Computed values

| crystal | system | method | remark | log10 of the rate constant of the forward reaction in s⁻¹ (250 °C) |
|---|---|---|---|---|
| OH-terminated amorphous SiO2 (4.1 OH nm⁻²) | reaction C4H10O3P* + H* → C4H10 + HO3P* at a full inhibitor layer of butylphosphonic acid (bound by BuPO3H2 + OH* → PC4H10O3* + H2O; 3.4 per nm²), 1.45 nm² cell | transition-state theory on optB88-vdW//r2SCAN+rVV10 | r2SCAN+rVV10 missed its lab check on layers' densities and losses; one patch of a glass that a learned potential made; the slab has a lower form; with estimated vibrations | -16.8 |